First-principles data

At the r²SCAN level, Rb3Tl3MgBr8 (R-3m) shows a r²SCAN bandgap excluding SOC of 3.84 eV.
At the r²SCAN level, Ba3La3Ti4NbO18 (R3m) shows a r²SCAN bandgap excluding SOC of 2.94 eV.
According to r²SCAN, C4H12N2O13Sr2 (P-1) has a r²SCAN bandgap excluding SOC of 3.56 eV.
According to r²SCAN, C14H14CuIN2O2 (Pc) has a r²SCAN bandgap excluding SOC of 0.92 eV.
At the r²SCAN level, RuAl3 (P42/mnm) shows a r²SCAN bandgap excluding SOC of 0.26 eV.
At the r²SCAN level, Cs4Br3Cl (Cmmm) shows a r²SCAN bandgap excluding SOC of 5.07 eV.
At the r²SCAN level, Rb3AgSe2 (R-3c) shows a r²SCAN bandgap excluding SOC of 2.36 eV.
According to r²SCAN, ZnSnF4 (P-1) has a r²SCAN bandgap excluding SOC of 3.52 eV.
At the r²SCAN level, C11H11AgN2O3S (P-1) shows a r²SCAN bandgap excluding SOC of 1.48 eV.
According to r²SCAN, Cs2PtBr2Cl2 (Pmm2) has a r²SCAN bandgap excluding SOC of 2.15 eV.
According to r²SCAN, wolframite InTaO4 (P2/c) has a r²SCAN bandgap excluding SOC of 4.26 eV.
At the r²SCAN level, KLaSiSe4 (P21) shows a r²SCAN bandgap excluding SOC of 2.57 eV.
According to r²SCAN, PbTiO3 (C2/c) has a r²SCAN bandgap excluding SOC of 3.01 eV.
According to r²SCAN, C16H10AgClN4O6 (P-1) has a r²SCAN bandgap excluding SOC of 2.52 eV.
According to r²SCAN, C26H32N2NiO2S4 (P-1) has a r²SCAN bandgap excluding SOC of 1.81 eV.
At the r²SCAN level, C15H20Cl2NRh (P21/m) shows a r²SCAN bandgap excluding SOC of 2.63 eV.
According to r²SCAN, FrRb2SiF7 (P4/mbm) has a r²SCAN bandgap excluding SOC of 6.13 eV.
At the r²SCAN level, Li3BrCl2 (Fdd2) shows a r²SCAN bandgap excluding SOC of 6.05 eV.
At the r²SCAN level, C8H7BrN4 (Pca21) shows a r²SCAN bandgap excluding SOC of 3.71 eV.
According to r²SCAN, Sr3Pa2MgP6 (C2/m) has a r²SCAN bandgap excluding SOC of 1.20 eV.
According to r²SCAN, K3MnN3 (C2/m) has a r²SCAN bandgap excluding SOC of 1.17 eV.
At the r²SCAN level, C4H4O2N2 (P-1) shows a r²SCAN bandgap excluding SOC of 2.51 eV.
According to r²SCAN, ZnTiAs2O6 (Pm) has a r²SCAN bandgap excluding SOC of 3.05 eV.
At the r²SCAN level, KAl3Si3O10(OH)2 (Cc) shows a r²SCAN bandgap excluding SOC of 5.58 eV.